At the ωB97M-V//ωB97X-D3(BJ) level, the gas-phase dissociation CH2NMe2⁺ → CH3N(CH)CH3⁺ + H (parent molecule: dimethylaminomethyl radical) (remark: not checked against measurements) shows a D(0 K) of 4.98 eV.
According to B2GP-PLYP-D3(BJ)//ωB97X-D3(BJ), gaseous CF3C≡CF (name: tetrafluoropropyne) (remark: not checked against measurements) has a vertical electron detachment energy of the anion of 2.42 eV.
According to r²SCAN, a Zn atom (bonded to 4 O; 2.61 Å from the defect) at interstitial H (charge +1; as a hydroxyl; nearest metals Zn at 2.6 Å, Zn at 2.6 Å, Zn at 2.7 Å, In at 2.9 Å and Ga at 3.1 Å) in a-InGaZnO$_{4}$ model prepared by cooling at 270 K/ps (remark: such values missed their lab check; a learned potential made the glass) has a ⁶⁷Zn quadrupole coupling C_Q (eQV_zz/h) of 35.2 MHz and a quadrupolar asymmetry of 0.12.
At the PBEsol ΔSCF on HSE06+D3(BJ) geometries level, the mean line of the regular S atoms inside the monolayer WS2 in a stack of amorphous HfO$_{2}$ on single-layer WS$_{2}$ (remark: one small model of the interface) shows a core-level S 2p3/2 binding energy (from the valence band maximum of monolayer WS2, calibrated to one measured line) of 161.71 eV.
At the harmonic transition-state theory on RPBE//rev-vdW-DF2 level, the reaction BBB* → B2* + B* on Al-terminated θ-CuAl2(001) (remark: the saddle has no imaginary mode on a rigid slab) shows a 200 °C forward rate constant, log10(k/s⁻¹) of 6.3, a 300 °C forward rate constant, log10(k/s⁻¹) of 7.5, a 400 °C forward rate constant, log10(k/s⁻¹) of 8.3 and a common logarithm of the rate constant of the back reaction in s⁻¹ per site, at 300 °C and unit coverages of 7.8.
At the rev-vdW-DF2 level, a vacancy of As in free-standing monolayer arsenene (buckled honeycomb) (remark: such values missed their lab check) shows an ε(0/-) − E$_{v}$ of 1.43 eV, an E$_{c}$ − ε(0/-) of 0.13 eV and an ε(0/-1) − E$_{vac}$ of -4.06 eV.
At the r2SCAN-D4//ωB97X-D3(BJ) level, gaseous N2H2 (name: diazene) (remark: this method's mean absolute error is over its lab check's limit) shows a vertical ionisation energy (VIE) of 9.99 eV.
According to r2SCAN+rVV10, the band of the antisymmetric Mo-O stretch of O bonded to Mo (one mode per cell) at the reacting site after the step Si-H* + MoO2Cl2 → Si-MoO2Cl* + HCl on H/Si(100)-(2×1) at 1 ML coverage (one H on each dimerized Si) (1.2 nm² per periodic cell) (remark: not checked against measurements; this method's intensities are noisy on Si and Ge, and weak ones by twofold or more; the product may have lower forms) has an infrared intensity per cell for polarization perpendicular to the surface of 13 km/mol.
At the rev-vdW-DF2 level, the reaction Ru(PhEt)(chd)* → Ru(cyclo[C(CHCH3)CHCHCHCHCH])(chd)* + H* on Ru(0001) precovered with 0.6 PhEt per nm² (1.59 nm² cell, PhEt: ethylbenzene, chd: 1,3-cyclohexadiene) (remark: this method missed its lab check on clean surfaces' barriers) shows an intrinsic activation energy of the surface step, from the adsorbed reactant of 0.31 eV and a ΔE$_{TS}$ relative to the clean surface (gas-phase reference for both) of 0.31 eV.
At the PBEsol + Boltzmann transport with a constant mean free path level, gold lead phosphide (Au$_{2}$PbP$_{2}$) in Cmcm, no. 63 (r2SCAN-relaxed structure, a < c < b) (remark: the same calculation in r2SCAN missed its lab check) shows an effective carrier density derived from the magnitude of the averaged Hall coefficient at 295 K of 4.88 ×10²² cm⁻³ and a Hall-effect mobility at 295 K per nm of carrier mean free path of 0.802 cm² V⁻¹ s⁻¹.
According to optB88-vdW//rev-vdW-DF2, Co/Si-terminated CoSi(100) with adsorbed SiCl$_{3}$N(CH$_{3}$)$_{2}$ (remark: the same calculation in rev-vdW-DF2 missed its lab check; an adsorbed state has a lower form, perhaps behind a barrier) has an E$_{ads}$ (negative if bound) of -1.12 eV and an E$_{form}$ relative to CH$_{4}$, NH$_{3}$, SiH$_{4}$, HCl and H$_{2}$ gases of -2.33 eV.
According to r2SCAN on r2SCAN+rVV10 geometries, a surface O atom (bonded to Si, and to Si of the adsorbate; 0.4 Å below the adsorbate-free surface's top heavy atom) beside the adsorbed product of the step O-H* + SiMe3Cl → O-SiMe2Cl* + CH4 on (101)-oriented α-cristobalite SiO$_{2}$ with a single-silanol surface concentration of 4.9 × 10¹⁴ cm⁻² (coverage 0.61 × 10¹⁴ cm⁻²) (remark: the product may have lower forms) has a Q$_{Bader}$ of O (ground state) of -1.64 e and a Bader charge on core-ionised O, counting the hole's positive charge of -0.92 e.
According to PBEsol ΔSCF on r2SCAN+rVV10 geometries, a surface Ti atom (bonded to 2 H and 8 Si, and to C of the adsorbate; level with the adsorbate-free surface's top heavy atom) beside reacted Sn(NMe2)4 (split into C2H6NSn (on Si and Ti), 2 × C2H6N (on Ti) and C2H6N (on Si)) on pristine (001) facet of C54-type TiSi$_{2}$ (coverage 0.64 × 10¹⁴ cm⁻²) (remark: its lab check passed, but had no case like this; the thin slab distorts; the surface is metastable, as it has a lower form; other products may be lower) has a Ti 2p3/2 BE shift from the substrate signal of 0.47 eV.
At the TASK on r2SCAN+rVV10 geometries level, Nb-substituted 2H-MoTe$_{2}$ (P63/mmc, 12.5% of the Mo sublattice, 1.6×10²¹ dopants/cm³) (layered crystal in bulk form, neutral dopant superlattice, r2SCAN+rVV10 cell parameters of the undoped host, SOC excluded) (remark: the same calculation in HSE06 missed its lab check) shows a calculated shift in band-gap energy when the undoped host is given as many holes, balanced by a uniform negative background charge of 0.007 eV.
According to rev-vdW-DF2, Sn substituting for one Si atom 2.1 Å beneath the Ru/Si-terminated (110) surface of CsCl-type RuSi (remark: this method missed its lab check on pure metals) has an impurity formation energy E$_{form}$ for Sn in place of Si, relative to the elemental solids α-Sn and Si of 2.17 eV and a ΔE$_{seg}$ (this site minus the equivalent site at 4.2 Å depth) of 0.00 eV.
According to scalar-relativistic r2SCAN, an isolated neutral Kr–I atom pair (lowest-energy spin-unrestricted solution found) has a twice the total spin projection (2S_z) at 0.3 Å of 3, a twice the total spin projection (2S_z) at 0.35 Å of 1, a twice the total spin projection (2S_z) at 0.4 Å of 1, a twice the total spin projection (2S_z) at 0.45 Å of 3, a twice the total spin projection (2S_z) at 0.5 Å of 7 and a twice the total spin projection (2S_z) at 0.6 Å of 3.
At the ωB97M-V//ωB97X-D3(BJ) level, the gas-phase reaction HfCpCl3 + Si(NH2)(OSiH3)3 → Hf(NH2)CpCl2 + SiCl(OSiH3)3 (second reactant: a molecular model of an amino group on oxide; surface modeled: silicon oxynitride) (remark: not checked against measurements; the saddle lies below the separated products; another of the model's groups binds in the highest saddle, which may lie too low) shows an enthalpy of activation at 298 K (singlet pathway, from separated reactants) of 16.7 kJ/mol.
At the r2SCAN+rVV10 level, MoO2Cl2 adsorbed on H/O/TiN(111) with a full O layer on the next-layer N sites and an H:O ratio of 1:3, H sitting on O (in-plane cell area 0.93 nm²) (remark: crowded by its periodic images; the adsorbed molecule is an ion) shows a minimum O(molecule)–H(surface) distance of 1.49 angstrom, a minimum Cl(molecule)–H(surface) distance of 2.03 angstrom, an adsorption-induced elongation of the molecule's longest-stretched Mo-Cl bond of 4 % and a sum of the Bader net atomic charges over the adsorbed molecule of -0.54 e.
At the r²SCAN level, an extra Sc atom in amorphous Si3N4 (charge +2, mean over cells' lowest sites) (remark: a learned potential made the glass; the guest binds to a flaw of the glass in some cells; an electronic state is unsure) shows an electrons lost by Sc according to Bader charge analysis of 1.81 e and a total magnetic moment of 1 μ_B.
According to r2SCAN-D4//ωB97X-D3(BJ), the gas-phase ion-pair formation e⁻ + ZnCpMe → ZnCp⁺ + CH3⁻ + e⁻ (remark: not checked against measurements) has a 0 K thermochemical limit for the reaction of 10.72 eV.
According to r2SCAN-D4/SMD//B3LYP-D4, the reaction H$_{2}$O$_{2}$ + SiH(GeH$_{3}$)$_{3}$ → H$_{2}$O + Si(OH)(GeH$_{3}$)$_{3}$ in aqueous solution (1 M undissociated species in pure water, implicit solvent only) (remark: checked against only a few measurements) has a free-energy change ΔG from reactants to products at 25 °C of -393.1 kJ/mol.
At the ωB97M-V//ωB97X-D3(BJ) level, the reaction SbOBr(g) + e⁻ → SbBr⁻(g) + O(g) (remark: not checked against measurements) shows a 0 K thermochemical limit for the reaction of 2.66 eV.
According to transition-state theory on rev-vdW-DF2//r2SCAN+rVV10, the reaction H* + H* → H2(g) (recombinative desorption) at neighbouring atoms of two dimers in one row (Si-H and Si-H) on hydrogen-passivated silicon (001) 2×1 surface with one buried Sn atom just under the reaction site (in-plane supercell area 2.36 nm²) (remark: r2SCAN+rVV10 missed its lab check on barriers; its electronic state is in doubt) has a lg(k/s⁻¹) at 400 °C of -0.9, a lg(k/s⁻¹) at 600 °C of 2.7, a lg(k/s⁻¹) at 800 °C of 5.0 and a lg(k/s⁻¹) at 1000 °C of 6.6.
At the r2SCAN+rVV10 level, a single Al adatom on Al(111) under 1.5% biaxial tensile strain shows a d$_{min}$(adatom–Al) at the saddle point of the lowest-energy hopping path of 2.61 angstrom, a height above the topmost atom of the clean surface at the saddle point of the lowest-barrier hop of 1.99 angstrom, a Bader charge at the saddle point of the lowest-barrier hop of 0.14 e and an absolute value of the Hirshfeld-projected spin moment on the adatom, easiest-hop TS of 0.00 μ_B.